Relaxed structures from a DFT study of C2H2 adsorbed on Ru/Si-terminated CsCl-type RuSi(110) precovered with 14.4 Si per nm²

They can include metastable forms and reference structures, such as a clean host or a free molecule. Learned potentials proposed many of the starting structures, and made any amorphous part.

A slab (C2H2Ru32Si46), relaxed in rev-vdW-DF2 with the first 32 atoms held:
82
Lattice="10.1525 0 0 -3.3842 9.5719 0 0 0 25" pbc="T T F"
Ru 0.846 1.196 6
Si 3.384 1.196 6
Ru 5.922 1.196 6
Si 8.46 1.196 6
Si 0 3.59 6
Ru 2.538 3.59 6
Si 5.076 3.59 6
Ru 7.614 3.59 6
Ru -0.846 5.982 6
Si 1.692 5.982 6
Ru 4.23 5.982 6
Si 6.768 5.982 6
Si -1.692 8.375 6
Ru 0.846 8.375 6
Si 3.384 8.375 6
Ru 5.922 8.375 6
Si 0 0 8.072
Ru 2.538 0 8.072
Si 5.076 0 8.072
Ru 7.614 0 8.072
Ru -0.846 2.393 8.072
Si 1.692 2.393 8.072
Ru 4.23 2.393 8.072
Si 6.768 2.393 8.072
Si -1.692 4.786 8.072
Ru 0.846 4.786 8.072
Si 3.384 4.786 8.072
Ru 5.922 4.786 8.072
Ru -2.538 7.179 8.072
Si 0 7.179 8.072
Ru 2.538 7.179 8.072
Si 5.076 7.179 8.072
Si 3.42 1.246 10.133
Ru 5.917 1.196 10.125
Si 5.088 3.619 10.13
Ru 7.595 3.596 10.143
Si 3.36 8.323 10.13
Si -1.664 8.415 10.118
Ru 0.845 8.355 10.114
Ru 5.936 8.372 10.125
Ru 0.839 1.205 10.161
Si 8.429 1.155 10.158
Si -0.021 3.552 10.177
Ru 2.519 3.603 10.151
Si 1.664 5.936 10.19
Ru -0.862 5.976 10.167
Ru 4.245 5.966 10.175
Si 6.786 6.022 10.152
Si 1.743 9.539 12.119
Si 0.023 0.041 12.189
Ru 2.676 0.12 12.192
Ru 9.136 2.254 12.236
Si 1.719 2.37 12.204
Si 6.74 2.419 12.191
Ru 4.329 2.534 12.192
Si 8.466 4.731 12.161
Ru 2.382 7.042 12.238
Si -0.029 7.192 12.168
Si 5.08 7.168 12.163
Ru -2.463 7.365 12.248
Ru 4.142 9.398 12.163
Ru 0.71 4.614 12.268
Si 3.403 4.803 12.296
Ru 6.053 4.926 12.305
Si 7.2 6.065 14.239
Si 4.086 0.876 14.279
Si 6.441 0.406 14.387
Si -0.074 1.296 14.422
Si 4.552 8.213 14.417
Si -0.698 8.534 14.409
Si 7.935 2.185 14.472
Si 1.36 3.168 14.524
Si 3.728 3.184 14.511
Si 3.385 6.162 14.508
Si 1.112 6.924 14.474
Si 7.02 8.423 14.537
Si -0.074 4.94 14.574
Si 5.755 4.298 14.743
C 8.356 4.963 15.342
C 7.475 3.704 15.496
H -1.71 5.494 16.305
H 7.368 3.382 16.547

A slab (C2H2Ru32Si46), relaxed in rev-vdW-DF2 with the first 32 atoms held:
82
Lattice="10.1525 0 0 -3.3842 9.5719 0 0 0 25" pbc="T T F"
Ru 0.846 1.196 6
Si 3.384 1.196 6
Ru 5.922 1.196 6
Si 8.46 1.196 6
Si 0 3.59 6
Ru 2.538 3.59 6
Si 5.076 3.59 6
Ru 7.614 3.59 6
Ru -0.846 5.982 6
Si 1.692 5.982 6
Ru 4.23 5.982 6
Si 6.768 5.982 6
Si -1.692 8.375 6
Ru 0.846 8.375 6
Si 3.384 8.375 6
Ru 5.922 8.375 6
Si 0 0 8.072
Ru 2.538 0 8.072
Si 5.076 0 8.072
Ru 7.614 0 8.072
Ru -0.846 2.393 8.072
Si 1.692 2.393 8.072
Ru 4.23 2.393 8.072
Si 6.768 2.393 8.072
Si -1.692 4.786 8.072
Ru 0.846 4.786 8.072
Si 3.384 4.786 8.072
Ru 5.922 4.786 8.072
Ru -2.538 7.179 8.072
Si 0 7.179 8.072
Ru 2.538 7.179 8.072
Si 5.076 7.179 8.072
Ru 2.533 3.599 10.126
Si 5.107 3.641 10.125
Ru 7.632 3.571 10.094
Ru 4.226 6.003 10.119
Ru 5.95 8.379 10.142
Ru 0.886 1.184 10.174
Si 3.397 1.234 10.174
Ru 5.906 1.191 10.173
Si 8.429 1.155 10.164
Si -0.017 3.559 10.173
Ru -0.851 5.994 10.18
Si 1.661 5.959 10.152
Si 6.809 6.03 10.15
Si 3.382 8.342 10.158
Si -1.671 8.387 10.187
Ru 0.817 8.385 10.153
Si 3.346 4.824 12.149
Ru 6.024 4.862 12.115
Si 1.756 9.458 12.135
Si 10.138 0.019 12.191
Ru 9.187 2.29 12.175
Si 1.688 2.42 12.202
Si 6.727 2.462 12.155
Ru 4.264 2.612 12.242
Si -1.674 4.756 12.169
Ru 2.451 7.069 12.194
Si 5.085 7.125 12.189
Ru 4.187 9.394 12.249
Ru 2.694 0.159 12.337
Ru 0.79 4.679 12.252
Si -0.003 7.211 12.292
Ru -2.481 7.325 12.322
Si 4.227 1.088 14.095
Si -0.184 1.822 14.441
Si 7.702 2.147 14.443
Si 4.166 3.91 14.391
Si 3.524 6.25 14.366
Si 6.4 0.187 14.51
Si 6.486 4.171 14.485
Si 0.088 5.638 14.509
Si 7.937 5.967 14.541
Si 4.835 8.247 14.463
Si 1.715 0.453 14.58
Si 1.186 3.643 14.59
Si 1.551 7.495 14.609
Si 7.2 8.099 14.724
C 3.01 1.534 15.53
C 2.812 3.073 15.486
H 3.314 1.17 16.521
H 2.793 3.516 16.497

A slab (C2H2Ru32Si46), relaxed in rev-vdW-DF2 with the first 32 atoms held:
82
Lattice="10.1525 0 0 -3.3842 9.5719 0 0 0 25" pbc="T T F"
Ru 0.846 1.196 6
Si 3.384 1.196 6
Ru 5.922 1.196 6
Si 8.46 1.196 6
Si 0 3.59 6
Ru 2.538 3.59 6
Si 5.076 3.59 6
Ru 7.614 3.59 6
Ru -0.846 5.982 6
Si 1.692 5.982 6
Ru 4.23 5.982 6
Si 6.768 5.982 6
Si -1.692 8.375 6
Ru 0.846 8.375 6
Si 3.384 8.375 6
Ru 5.922 8.375 6
Si 0 0 8.072
Ru 2.538 0 8.072
Si 5.076 0 8.072
Ru 7.614 0 8.072
Ru -0.846 2.393 8.072
Si 1.692 2.393 8.072
Ru 4.23 2.393 8.072
Si 6.768 2.393 8.072
Si -1.692 4.786 8.072
Ru 0.846 4.786 8.072
Si 3.384 4.786 8.072
Ru 5.922 4.786 8.072
Ru -2.538 7.179 8.072
Si 0 7.179 8.072
Ru 2.538 7.179 8.072
Si 5.076 7.179 8.072
Ru 5.918 1.186 10.115
Si 5.108 3.627 10.116
Ru 7.633 3.561 10.136
Ru 4.224 5.979 10.123
Si 6.802 6.014 10.114
Si 3.348 8.331 10.144
Si -1.687 8.414 10.132
Ru 5.91 8.368 10.097
Ru 0.88 1.196 10.181
Si 3.41 1.238 10.179
Si 8.444 1.169 10.152
Si -0.001 3.564 10.217
Ru 2.5 3.627 10.184
Ru -0.829 5.943 10.189
Si 1.679 5.959 10.152
Ru 0.799 8.401 10.159
Si 6.802 2.353 12.148
Ru 4.363 2.51 12.143
Ru 6.003 4.94 12.146
Si 6.674 9.499 12.093
Si 1.769 2.446 12.221
Si 8.458 4.719 12.188
Ru 2.373 7.06 12.181
Si -0.059 7.246 12.154
Si 5.059 7.157 12.181
Ru -2.48 7.327 12.188
Ru 4.143 9.434 12.162
Si 1.722 9.549 12.177
Ru 9.249 2.235 12.26
Si 3.503 4.838 12.27
Ru 2.618 0.156 12.369
Ru 0.738 4.668 12.458
Si 0.599 1.237 14.072
Si 7.21 5.802 14.227
Si 6.054 3.686 14.293
Si 0.875 6.501 14.353
Si 4.581 7.964 14.446
Si 6.696 0.31 14.469
Si 4.249 0.496 14.521
Si 8.038 2.29 14.454
Si 1.839 3.743 14.528
Si -0.802 4.844 14.522
Si 3.174 5.998 14.469
Si -0.708 8.322 14.465
Si 7.04 8.285 14.463
Si 3.937 2.771 14.566
C 0.599 2.622 15.47
C -0.807 3.229 15.548
H 0.984 2.229 16.424
H -1.151 3.426 16.578

A slab (C2H2Ru32Si46), relaxed in rev-vdW-DF2 with the first 32 atoms held:
82
Lattice="10.1525 0 0 -3.3842 9.5719 0 0 0 25" pbc="T T F"
Ru 0.846 1.196 6
Si 3.384 1.196 6
Ru 5.922 1.196 6
Si 8.46 1.196 6
Si 0 3.59 6
Ru 2.538 3.59 6
Si 5.076 3.59 6
Ru 7.614 3.59 6
Ru -0.846 5.982 6
Si 1.692 5.982 6
Ru 4.23 5.982 6
Si 6.768 5.982 6
Si -1.692 8.375 6
Ru 0.846 8.375 6
Si 3.384 8.375 6
Ru 5.922 8.375 6
Si 0 0 8.072
Ru 2.538 0 8.072
Si 5.076 0 8.072
Ru 7.614 0 8.072
Ru -0.846 2.393 8.072
Si 1.692 2.393 8.072
Ru 4.23 2.393 8.072
Si 6.768 2.393 8.072
Si -1.692 4.786 8.072
Ru 0.846 4.786 8.072
Si 3.384 4.786 8.072
Ru 5.922 4.786 8.072
Ru -2.538 7.179 8.072
Si 0 7.179 8.072
Ru 2.538 7.179 8.072
Si 5.076 7.179 8.072
Si 3.376 1.173 10.133
Ru 2.52 3.575 10.102
Si 1.706 5.991 10.128
Si 6.752 5.977 10.137
Si -1.686 8.351 10.148
Ru 0.88 8.373 10.139
Ru 5.916 8.418 10.142
Ru 0.855 1.183 10.165
Ru 5.943 1.211 10.18
Si 8.482 1.243 10.176
Si 0.025 3.619 10.17
Si 5.062 3.574 10.166
Ru 7.563 3.628 10.176
Ru -0.83 5.981 10.159
Ru 4.248 5.98 10.15
Si 3.403 8.405 10.155
Si 3.349 4.692 12.059
Si 5.138 7.273 12.1
Si 1.683 9.564 12.145
Si 1.659 2.301 12.223
Ru 4.115 2.326 12.213
Si 6.771 2.421 12.211
Ru -0.804 2.57 12.201
Si 8.376 4.81 12.176
Ru 0.994 4.886 12.242
Si 0.076 7.133 12.169
Ru 7.555 7.096 12.192
Ru 2.676 7.285 12.227
Ru -0.853 9.449 12.213
Si -3.313 9.544 12.22
Ru 7.708 0.117 12.317
Ru 5.756 4.797 12.4
Si 4.105 6.141 14.035
Si 2.917 8.617 14.281
Si 3.945 0.183 14.437
Si 9.109 0.311 14.415
Si 5.427 3.105 14.364
Si -0.991 3.92 14.376
Si -0.925 7.947 14.365
Si 7.029 1.308 14.525
Si 0.484 2.051 14.465
Si 3.054 2.419 14.511
Si 2.307 4.763 14.474
Si 0.282 5.869 14.486
Si 6.976 4.851 14.618
Si 7.058 7.198 14.591
C 4.311 7.568 15.304
C 5.69 8.247 15.404
H 3.945 7.25 16.294
H 5.975 8.464 16.448

A slab (C2H2Ru32Si46), relaxed in rev-vdW-DF2 with the first 32 atoms held:
82
Lattice="10.1525 0 0 -3.3842 9.5719 0 0 0 25" pbc="T T F"
Ru 0.846 1.196 6
Si 3.384 1.196 6
Ru 5.922 1.196 6
Si 8.46 1.196 6
Si 0 3.59 6
Ru 2.538 3.59 6
Si 5.076 3.59 6
Ru 7.614 3.59 6
Ru -0.846 5.982 6
Si 1.692 5.982 6
Ru 4.23 5.982 6
Si 6.768 5.982 6
Si -1.692 8.375 6
Ru 0.846 8.375 6
Si 3.384 8.375 6
Ru 5.922 8.375 6
Si 0 0 8.072
Ru 2.538 0 8.072
Si 5.076 0 8.072
Ru 7.614 0 8.072
Ru -0.846 2.393 8.072
Si 1.692 2.393 8.072
Ru 4.23 2.393 8.072
Si 6.768 2.393 8.072
Si -1.692 4.786 8.072
Ru 0.846 4.786 8.072
Si 3.384 4.786 8.072
Ru 5.922 4.786 8.072
Ru -2.538 7.179 8.072
Si 0 7.179 8.072
Ru 2.538 7.179 8.072
Si 5.076 7.179 8.072
Ru 2.538 3.571 10.13
Ru 7.617 3.589 10.113
Si 6.724 5.93 10.133
Si 1.73 6.013 10.149
Ru 0.837 8.402 10.127
Ru 5.916 8.365 10.125
Ru 0.864 1.172 10.164
Si 3.37 1.169 10.152
Ru 5.928 1.203 10.169
Si 8.501 1.232 10.164
Si 5.05 3.532 10.163
Si 0.039 3.644 10.165
Ru -0.862 5.998 10.161
Ru 4.211 5.981 10.153
Si -1.732 8.337 10.151
Si 3.413 8.426 10.163
Si 8.375 4.816 12.147
Si 0.154 7.157 12.094
Si 5.077 0.049 12.236
Ru 7.785 0.136 12.238
Si 1.672 2.344 12.235
Si 6.831 2.369 12.191
Ru -0.761 2.594 12.181
Ru 5.843 4.633 12.205
Si 3.428 4.753 12.171
Ru 1.022 4.93 12.214
Ru 7.408 7.055 12.24
Si 5.013 7.188 12.181
Ru 2.613 7.404 12.233
Si -3.349 9.555 12.2
Ru 4.081 2.256 12.259
Ru -0.948 9.359 12.288
Si -1.301 7.499 14.05
Si 6.829 0.804 14.447
Si 5.438 2.751 14.37
Si -1.15 3.96 14.394
Si 6.145 6.922 14.44
Si 9.143 0.335 14.53
Si 0.364 2.2 14.459
Si 3.023 2.573 14.543
Si 2.432 4.952 14.471
Si 0.271 5.8 14.46
Si 3.659 6.974 14.465
Si 6.72 4.654 14.601
Si 1.848 8.59 14.569
Si 2.723 0.209 14.708
C -1.916 8.541 15.541
C 6.68 8.472 15.461
H -1.555 8.165 16.51
H 6.246 8.44 16.477

A slab (Ru32Si46), relaxed in rev-vdW-DF2 with the first 32 atoms held:
78
Lattice="10.1525 0 0 -3.3842 9.5719 0 0 0 25" pbc="T T F"
Ru 0.846 1.196 6
Si 3.384 1.196 6
Ru 5.922 1.196 6
Si 8.46 1.196 6
Si 0 3.59 6
Ru 2.538 3.59 6
Si 5.076 3.59 6
Ru 7.614 3.59 6
Ru -0.846 5.982 6
Si 1.692 5.982 6
Ru 4.23 5.982 6
Si 6.768 5.982 6
Si -1.692 8.375 6
Ru 0.846 8.375 6
Si 3.384 8.375 6
Ru 5.922 8.375 6
Si 0 0 8.072
Ru 2.538 0 8.072
Si 5.076 0 8.072
Ru 7.614 0 8.072
Ru -0.846 2.393 8.072
Si 1.692 2.393 8.072
Ru 4.23 2.393 8.072
Si 6.768 2.393 8.072
Si -1.692 4.786 8.072
Ru 0.846 4.786 8.072
Si 3.384 4.786 8.072
Ru 5.922 4.786 8.072
Ru -2.538 7.179 8.072
Si 0 7.179 8.072
Ru 2.538 7.179 8.072
Si 5.076 7.179 8.072
Si 3.365 1.18 10.133
Ru 2.536 3.591 10.142
Si 5.056 3.554 10.133
Ru 7.616 3.599 10.124
Si 6.75 5.966 10.133
Si -1.712 8.34 10.134
Ru 0.848 8.385 10.124
Ru 5.92 8.377 10.142
Ru 0.851 1.198 10.152
Ru 5.927 1.208 10.153
Si 8.495 1.233 10.166
Si 0.036 3.626 10.169
Ru -0.841 5.994 10.153
Si 1.726 6.019 10.165
Ru 4.235 5.984 10.152
Si 3.42 8.412 10.169
Si 5.026 0.024 12.128
Si 8.412 4.81 12.127
Ru 7.751 0.14 12.231
Ru 4.136 2.292 12.229
Si 1.688 2.359 12.235
Si 6.816 2.388 12.173
Ru -0.773 2.59 12.216
Ru 5.84 4.677 12.206
Si 3.419 4.775 12.168
Ru 0.983 4.927 12.23
Si 5.072 7.144 12.235
Ru 7.52 7.077 12.23
Si 0.048 7.174 12.173
Ru 2.611 7.376 12.215
Ru -0.928 9.463 12.207
Si -3.349 9.561 12.167
Si 5.552 3.125 14.287
Si -1.216 7.91 14.288
Si 3.576 0.281 14.404
Si 9.246 0.312 14.432
Si -0.986 4.054 14.38
Si 2.477 5.099 14.433
Si 6.96 5.069 14.402
Si 2.401 8.842 14.379
Si 7.086 1.218 14.462
Si 0.5 2.205 14.464
Si 3.125 2.651 14.525
Si 0.316 6.001 14.461
Si 3.885 6.991 14.464
Si 6.511 7.439 14.527
